Calculated properties

CaF2 (111), top Ca atom (originally bonded to 7 F) carrying 2 H (the surface has 2 F fewer), 1.52 nm² cell by r2SCAN+rVV10 => Bader charge of the Ca atom 1.65 e, sum of the Bader charges of the ligands -1.53 e, outward displacement of the Ca atom 0.00 angstrom, minimum Ca-surface bond length 2.33 angstrom, no. of Ca-surface bonds left 5